Calculated properties

| compound | space group | system | method | remark | result |
|---|---|---|---|---|---|
| LaMg2Ge2 | P4/mmm | (110) surface | r²SCAN | - | WF 3.71 eV |
| trigonal Na3Dy5Cl18 | P3, no. 143 | - | r²SCAN | 4f levels left out | calculated direct gap E_g^dir 4.76 eV |
| Σ5(310) symmetric tilt grain boundary of Cu doped with Ta | - | - | PBE | - | energy change on solute segregation -1.28 eV per solute; GB embrittlement potency -0.813 eV per solute; E_seg (weakest-bound solute) -1.28 eV; grain boundary expansion 0.966 angstrom |
| tetragonal ScIrBi | I4mm, no. 107 | - | r2SCAN+rVV10 | - | average volume per atom 22.1 Å³/atom |
| cubic Sc4Rh7Ge6 | Im-3m, no. 229 | - | r²SCAN | - | net magnetic moment μ 0.00 Bohr magnetons per atom |
| GaSb, doped with 10^20.12 cm⁻³ Zn, grown at 695 °C with anion share 0.9 | - | - | HSE (33% exact exchange) defect energies in mass action | in holes, at the solubility limit | log10 of the doping limit per cubic centimeter 20.51 |
| CsTi3Bi5 | P6/mmm | - | r2SCAN+rVV10 | - | formation energy from the elements -0.39 eV per atom |
| TlSbO2 | C2/m | - | r2SCAN with spin-orbit coupling | - | VBM spin splitting (r2SCAN) 0.000 meV; r2SCAN Rashba coefficient α_R at the valence band maximum 0.00 eV Å; CB-edge spin splitting Δ_c from r2SCAN 0.000 meV; r2SCAN Rashba coefficient α_R at the CBM 0.00 eV Å; valley splitting at the valence band maximum (r2SCAN) 0.000 meV |
| AgAlGeSe4 | I-4 | (001) surface | r2SCAN+rVV10 | - | specific surface energy 0.69 J/m^2 |
| tetragonal Bi2AcO4I | P4/mmm, no. 123 | - | r²SCAN | no self-trapped carrier was found | E_ST (electron) 0.00 eV |
| YInF6 | P21/m | - | r2SCAN+rVV10 | - | net magnetic moment μ 0.00 Bohr magnetons per atom |
| SiO2: α-quartz with 2 O added, structure bdc5cf | - | - | PBEsol | - | energy difference ΔE with respect to the starting configuration -2.28 eV |
| hexagonal TiRe4OsN2 | P-6m2, no. 187 | spin-paired calculation | r²SCAN | - | formation energy from the elements -0.52 eV per atom |
| Pt2ZnGa | P4/mmm | - | r²SCAN | - | formation energy from the elements -0.59 eV per atom |
| 4H-SiC sample with 10^19.85 aluminum impurity atoms per cubic centimeter, grown at an anion share of 1 and a temperature of 2000 °C | - | - | HSE06 defect energies in mass action | - | log₁₀ of the free-hole density n_h in cm⁻³ 18.72; log₁₀ of the solute saturation concentration in cm⁻³ 20.08; chemical-potential supersaturation -0.189 eV |
| monoclinic LiInTe2O8 | C2/c, no. 15 | - | r²SCAN | - | net magnetic moment μ 0.00 Bohr magnetons per atom |